Simulation summary

rev-vdW-DF2 predicts that ordered Ga0.5Al0.5Sb in Cm (remark: doubtful: the cells may differ in a second way, such as a distortion that only some of them made, so their differences needn't come from the stated change) has a near-Fermi-level density of states (DOS, window half-width ≈ 0.4 eV) of 0.382 states/eV per atom. GGA-PBE predicts that the (010) surface plane of WVO4 (tungsten vanadium oxide) in Cmmm (slab thickness = 10.3 Å) has a surface energy σ of 0.8 J m-2. rev-vdW-DF2 predicts that MnP-type NiSi in Pnma has a near-Fermi-level density of states (DOS, window half-width ≈ 0.4 eV) of 0.289 states/eV per atom. TPSS predicts that a 2D slab of 3R-molybdenum(IV) selenide (4-layer slab) (remark: doubtful) has an IP of 5.0 eV. rev-vdW-DF2 gives a 2D slab of SnGeS2Se2 in Pm (layer number N = 1) (remark: doubtful) an EA of 5.6 eV. GGA-PBEsol predicts that D019 Ti3In(0001) in P63/mmc (slab thickness = 7.1 Å) has a surface energy σ of 2.0 J m-2. r²SCAN+D3(BJ) predicts that body-centered tetragonal indium metal(001) (slab thickness = 13.6 Å) (remark: doubtful) has an electron work function of 4.1 eV. Measurements on In (I4/mmm) find a work function of 4.1 eV. PET-OMat-S (machine-learned potential) gives Ta3Ge2Si4(001) in C222 (slab thickness = 19.9 Å) a surface energy σ of 2.1 J m-2. r²SCAN predicts that VSiC2 in P3m1 has a near-Fermi-level density of states (DOS, window half-width ≈ 0.4 eV) of 0.383 states/eV per atom. GGA-PBEsol predicts that a (100) film of MnCoF4 (about 10 Å thick ({110} on the underlying tetragonal axes)) (remark: not the ground state) has a largest single-site spin moment (m_max) of 4.151 μ_B. GGA-PBEsol predicts that MoSi2-type Cr2Al(110) (slab thickness = 8.3 Å) (remark: doubtful) has a surface energy σ of 2.6 J m-2. GGA-PBEsol gives Ti3GeO8 in P2 a mean atomic volume of 10 A^3/atom. WC gives the (001) surface of Pt3Pd2 in C2/m (8.7 Å film) (remark: doubtful: it includes the strain energy of another functional's geometry) a surface energy σ of 2.1 J m-2. PET-OMat-S+D3(BJ) (machine-learned potential) predicts that Cd4ZnHgSSe5 in P1 has an incompressibility of 52 GPa. GGA-PBE gives a 2D slab of ordered Mg0.5Hg0.5Br2 an EA of 4.9 eV. GGA-PBE predicts that the (100) surface plane of K3PtO2 (potassium platinum oxide) in P42/mnm (slab thickness = 6.3 Å) has a near-Fermi-level density of states (DOS, window half-width ≈ 0.2 eV) of 1.487 states/eV per atom.